trigonal SrOs$_{2}$O$_{6}$ (P$\bar{3}$1m, #162), (11$\bar{2}$0) surface, t$_{film}$ = 10.6 Å by r2SCAN+D3(BJ)-ATM (remark: doubtful: the cells may differ in a second way, such as a distortion that only some of them made, so their differences needn't come from the stated change) => surface formation energy 0.8 J/m^2
rhombohedral Co$_{2}$Sb$_{3}$ (R$\bar{3}$c, #167), (11$\bar{2}$0) surface, t$_{film}$ = 9.6 Å by DFT (PBEsol) => surface formation energy 1.2 J/m^2